Computed values

| Formula | Symmetry | Theory | Remark | Result | measured |
|---|---|---|---|---|---|
| barite-type lead(II) chromate | - | r2SCAN | - | energy above hull 21 meV/atom; cohesive energy 4.69 eV/atom; density 6.09 g/cm³; formation energy with spin-orbit coupling -1.683 eV/atom | density 6.21 g/cm³ (orthorhombic); PbCrO4 (P21/c): cohesive energy 2519.2 kJ/mol (298.15 K, atomisation enthalpy at 298 K), formation enthalpy -930.9 kJ/mol (298.15 K) |
| ordered Hf0.2Ti0.8Fe | #123 | r2SCAN | - | mean Bader charge (Hf) 1.28 e; mean Bader charge (Ti) 1.31 e; mean Bader charge (Fe) -1.31 e | - |
| Ni2PtCu2Ga2 | #12 | r2SCAN | - | plasma frequency 5.61 eV; rms Fermi velocity 5.81 ×10⁵ m/s; resistivity times mean free path 9.35 ×10⁻¹⁶ Ω m²; lowest plasma frequency 4.73 eV; highest plasma frequency 6.29 eV; resistivity times mean free path along best axis 7.40 ×10⁻¹⁶ Ω m² | - |
| SrMgAu2Zn2 | P-3m1 | r2SCAN | - | states at Fermi level with spin-orbit coupling 0.41 per eV per atom | - |
| BaSr2MgSe4 | #63 | r2SCAN+rVV10 | - | shear modulus 20.2 GPa; Young's modulus 52.2 GPa; Poisson ratio 0.29; density 4.45 g/cm³; hydrostatic bulk modulus 42.1 GPa; universal anisotropy index 1.3 | - |
| HfPd4In3 | I4/mmm | r2SCAN | - | electrons per atom (filled shells, Hf 5d) 2.8; band centre from the Fermi level (filled shells, Hf 5d) -3.03 eV; electrons per atom (filled shells, Pd 4d) 9.3; band centre from the Fermi level (filled shells, Pd 4d) -3.57 eV; electrons per atom (filled shells, In 5s) 1.0; band centre from the Fermi level (filled shells, In 5s) -6.68 eV | - |
| ordered RhSb0.5As0.5 | #26 | r2SCAN | - | mean interband ε2 from 800 to 2500 nm 29 | - |
| C8H20I4N2Pb | #14 | r2SCAN+rVV10 | - | nearest neighbours (N–H) 1.03 Å; nearest neighbours (H–C) 1.09 Å; nearest neighbours (H–I) 2.56 Å; nearest neighbours (Pb–I) 3.18 Å | - |
| Rb2(OH)Br | P21/m | r2SCAN+rVV10 | - | energy above hull 9 meV/atom; cohesive energy 3.32 eV/atom; density 3.49 g/cm³ | - |
| C11H19ClN2Pd | #2 | r2SCAN+rVV10 shifted to the HSE06 gap | - | refractive index at long wavelengths 1.78; electronic permittivity 3.16; refractive index at 589 nm 1.82; birefringence at long wavelengths 0.226; birefringence at 589 nm 0.260; Abbe number 23 | - |
| ordered Zr0.75Ti0.25N | #221 | r2SCAN | metallic, and in good metals electrons carry most of the heat | bulk over shear modulus 1.59; longitudinal sound speed 8.42 km/s; transverse sound speed 4.93 km/s; mean sound speed 5.46 km/s; Debye temperature 720 K; minimum lattice thermal conductivity 2.0 W/(m K) | - |
| Pu2HCl3 | #12 | r2SCAN+U | - | formation energy -1.8 eV/atom | - |